DFT results

compound  case  method  remark  adsorption energy prior to reaction (negative values indicate binding) [eV]  ΔE_rxn (separated reactants → separated products) [eV]  ΔE (separated reactants → adsorbed products, before desorption) [eV]  ΔE_des (gaseous product) [eV]
dimerized silicon (100)-(2×1) with one Si–H bond per dimer atom  reaction Si-H* + Si2H6 → Si-SiH3* + SiH4 (ligand exchange on a hydrogen-ended surface), periodic cell with a 1.18 nm² cross section  HSE06-D3(BJ)//r2SCAN+rVV10 with a CCSD(T) cluster correction  not checked against measurements  -0.49  -0.40  -0.58  0.19